When threefold-coordinated Si atom bonded to two Si and one O, close to the HfO2/Si(001) interface (0.4 Å into the Si from interface 1, the upper (001) face of Si against HfO2, total charge 0, reaction: Si• + H2O → Si-OH + H) is calculated with DFT-r2SCAN (remark: one path at one site in one model; the released atom ends up bonded, not free; not checked against measurements), the formation energy of the initial state from the neutral dangling bond and gas-phase H2O is -0.38 eV, the transition-state energy relative to the isolated neutral dangling bond and gas-phase H2O is 0.93 eV and the energy of the final state with respect to the neutral dangling bond plus free H2O is -0.72 eV. When Co at the Σ13 (431)[-111] STGB in fcc Cu (on a Cu site at a distance of 1.3 Å from the grain boundary plane, 1 solute atom per 0.98 nm² of boundary) is calculated with DFT-r2SCAN (remark: this method missed its lab check), the solute segregation energy, referenced to a substitutional site in bulk Cu (negative values favour segregation) is 0.03 eV. We ran DD-r2SCAN on the Mg-vacancy pair (Mg_Hf–V_O) in orthorhombic hafnium oxide HfO2 [Pca21, #29] (minimum-energy configuration at every charge state) (remark: the supercell may bias an open shell's anisotropy; not checked against measurements) and found that its biaxial strain coefficient of the formation energy ((001) plane, tensile strain positive) in charge state -1, Fermi energy at the valence-band maximum is 34 meV/% and its strain derivative of the defect formation energy under uniaxial tension along [100], charge state -1, Fermi level at the VBM is 42 meV/%. We ran B2GP-PLYP-D3(BJ)//ωB97X-D3(BJ) on the gas-phase ion-pair formation e⁻ + SiMe2F → SiMeF⁺ + CH3⁻ + e⁻ (remark: not checked against measurements) and found that its 0 K thermochemical threshold energy is 11.09 eV.